| compound | symmetry | case | functional | remark | surface energy [J/m²] |
|---|---|---|---|---|---|
| (010) BC3K2N3 surface | Fdd2, orthorhombic | thickness t = 13.3 Å | DFT (LDA) | doubtful: it includes the strain energy of another functional's geometry | 0.3 |
| (110) Al3MnNi2 surface | P4/mmm, tetragonal | thickness t = 5.9 Å | DFT-r2SCAN | doubtful: it includes the strain energy of another functional's geometry | 1.7 |
| lithium aluminium oxide (LiAlO2) | I41/amd, tetragonal | (110) slab, thickness t = 8.2 Å | MACE-MPA-0 (machine-learned potential) | - | 1.7 |
| (001) GeVZr surface | I4/mmm, tetragonal | thickness t = 14.4 Å | vdW-DF-C09 | doubtful: it includes the strain energy of another functional's geometry | 2.1 |
| (100) CoRuSi2Ti2 surface | Pmn21, orthorhombic | thickness t = 5.7 Å | DFT-HSE06 | doubtful: it includes the strain energy of another functional's geometry | 2.6 |
| (11-20) AuBaSn surface | P63/mmc, hexagonal | thickness t = 4.7 Å | MACE-MPA-0 (machine-learned potential) | - | 0.5 |
| (111) PuRh3 surface | Pm-3m, cubic | thickness t = 4.5 Å | DFT-HSE06 | doubtful: it includes the strain energy of another functional's geometry | 1.4 |
| (001) AlIr4 surface | I4/m, tetragonal | thickness t = 9.6 Å | DFT-r2SCAN | - | 3.0 |